Calculated properties

PBEsol predicts that NaRhS2 (P-3m1) has an elastic Debye temperature of 367.4 K. PBEsol gives MoFe3 (No. 221) an elastic Debye temperature of 541.2 K. HSE06 gives NaIn4I5 (No. 166) an elastic Debye temperature of 111.7 K. vdW-DF2 predicts that MgCd2SSe2 (No. 44) has an elastic Debye temperature of 203.5 K. HSE06 predicts that Pt2ZnSi2 (C2/m) has an elastic Debye temperature of 335.6 K. r2SCAN gives Cu2CdPbS3Te (Cm) an elastic Debye temperature of 209.8 K. PBEsol predicts that PbCuSeF (No. 129) has an elastic Debye temperature of 204.5 K. r2SCAN predicts that Zr3Nb3Ir2 (No. 25) (at the lattice parameters of Ti3Nb3Ir2) has an elastic Debye temperature of 365.4 K. r2SCAN predicts that PtSi2 (No. 58) (at the lattice parameters of PtGe2) has an elastic Debye temperature of 356.8 K. SevenNet-0 (machine-learned potential) gives ordered Ga0.5Al0.5P0.625As0.375 (No. 25) an elastic Debye temperature of 355.2 K. HSE06 predicts that Y2Ni3 (No. 64) (at the lattice parameters of Sc2Ni3) has an elastic Debye temperature of 324.6 K. PBEsol predicts that ordered Mg0.5Cd0.5S0.25Se0.75 (No. 156) has an elastic Debye temperature of 213.0 K.